At the r2SCAN+rVV10 level, monoclinic TlBa6I5 in C2/m shows a resistivity × MFP, worst axis of 46.1 ×10⁻¹⁶ Ω m².